First-principles data

With r2SCAN+rVV10, we obtain for orthorhombic RbGeI3 (space group No. 33) a calculated Eg of 1.6 eV.

With HSE06, we obtain for tetragonal Rb2LiCaF6 (space group No. 123) a calculated Eg of 0.0 eV.

With HSE06, we obtain for Cu3VSe4 (space group P-43m) a calculated Eg of 1.7 eV.

Calculations on Cd3In (space group Pm-3m) with r2SCAN yield a calculated Eg of 0.0 eV.